compound  space group  case  theory  remark  E(2+/+) - E_VBM [eV]  E_CBM - E(2+/+) [eV]
rutile TiO2  P42/mnm  Hg on Ti's site, net spin 0 μB at charge +2 and 1 μB at charge +1  DD-r2SCAN  one charge is never the lowest (negative U); depends on the cell's size  0.95  2.53